{"compound": "Y2ReO5", "space_group": "P4/n", "method": "r2SCAN", "bulk modulus [GPa]": 148}
{"compound": "Sr3(AsO4)2", "space_group": "R-3m", "method": "r2SCAN+rVV10", "bulk modulus [GPa]": 97}
{"compound": "Gd(CN2)F", "space_group": "Cmcm", "method": "r2SCAN", "bulk modulus [GPa]": 87}
{"compound": "La5Cu2Au3Al15", "space_group": "I4mm", "method": "r2SCAN", "bulk modulus [GPa]": 89}
{"compound": "ideal β-cristobalite gallium orthophosphate", "method": "PBEsol", "bulk modulus [GPa]": 119}
{"compound": "half-Heusler MnPtSn", "method": "r2SCAN", "bulk modulus [GPa]": 115}
{"compound": "stillwellite-type calcium borophosphate", "method": "r2SCAN", "bulk modulus [GPa]": 107}
{"compound": "Ba3SrY8Cu4O20", "space_group": "Pm", "method": "r2SCAN+U", "bulk modulus [GPa]": 134}
{"compound": "BiCu3Ni4O12", "space_group": "Im-3", "method": "r2SCAN", "bulk modulus [GPa]": 220}
{"compound": "Mg4TeSe3", "space_group": "P-43m", "method": "r2SCAN", "bulk modulus [GPa]": 46}
{"compound": "MgZn4Te5", "space_group": "I-4", "method": "r2SCAN", "bulk modulus [GPa]": 47}
{"compound": "CrAsSe3", "space_group": "C2/m", "method": "r2SCAN+rVV10", "bulk modulus [GPa]": 32}
{"compound": "La2GeSi2", "space_group": "Cmcm", "method": "r2SCAN+rVV10", "bulk modulus [GPa]": 76}
{"compound": "LaMnFeGe2", "space_group": "I-4m2", "method": "r2SCAN", "bulk modulus [GPa]": 86}
{"compound": "Sc3Cu2Ga", "space_group": "P-3m1", "method": "r2SCAN", "bulk modulus [GPa]": 93}
{"compound": "vasilite (Pd16S7)", "method": "r2SCAN", "bulk modulus [GPa]": 144}
{"compound": "Fe2GeSi", "space_group": "P4/mmm", "method": "r2SCAN", "bulk modulus [GPa]": 236}
{"compound": "Nd2CoN3", "space_group": "Immm", "method": "r2SCAN", "bulk modulus [GPa]": 171}
{"compound": "Bi2Cu5B4O14", "space_group": "P-1", "method": "r2SCAN+U", "bulk modulus [GPa]": 67}
{"compound": "Y5Se4S", "space_group": "R-3m", "method": "r2SCAN+rVV10", "bulk modulus [GPa]": 89}
{"compound": "Sc5NCl8", "space_group": "C2/m", "method": "r2SCAN", "bulk modulus [GPa]": 36}
{"compound": "Sr2CoN2", "space_group": "I4/mmm", "method": "r2SCAN", "bulk modulus [GPa]": 76}
{"compound": "Pb4SeS3", "space_group": "R-3m", "method": "r2SCAN+rVV10", "bulk modulus [GPa]": 59}
{"compound": "Mg3Hg2Se5", "space_group": "C2", "method": "r2SCAN", "bulk modulus [GPa]": 49}